We ran r²SCAN on the (010) surface of CaAu in Cmcm (ending in Ca over Au) and found that its outer atoms move out from slab middle (Ca) is -0.06 Å.

When the triclinic MnC6O6N2H6S2F6(021) surface in P-1 (ON-terminated, with F beneath) is calculated with r²SCAN+U+rVV10, the outer atoms move out from slab middle (O) is -0.11 Å and the outer atoms move out from slab middle (N) is 0.00 Å.

When the (100) surface of Sr2CaBN3 in P4/mmm (ending in half a plane of Sr2N over CaBN2) is calculated with r²SCAN (remark: The ionisation energy lies outside the usual range, so it may be wrong), the outer atoms move out from slab middle (Sr) is -0.12 Å and the outer atoms move out from slab middle (N) is -0.53 Å.

We ran r²SCAN on the orthorhombic YCrS3(010) surface in Pnma (terminated by half a layer of Cr, with S beneath) and found that its outer atoms move out from slab middle (Cr) is -0.34 Å.